Calculated properties

We ran GGA-PBEsol on α-SnS [Pnma] (at 1.5 GPa) and found that its theoretical direct gap E_g,dir is 0.537 eV. Measurements on SnS (orthorhombic, Pnma) at ambient pressure find a smallest direct gap of 1.3 eV (bulk). We ran HSE on SnPbMg2S4 [#10] and found that its theoretical direct gap E_g,dir is 1.539 eV and its harmonic mean of the directional hole effective masses is 0.328 mₑ. We ran HSE on ordered Sc0.5Al0.5N [#123] (+2.4% biaxial strain in the (001) plane) and found that its theoretical direct gap E_g,dir is 1.872 eV. When PbSnSSe [R3m] is calculated with TASK, the theoretical direct gap E_g,dir is 0.659 eV.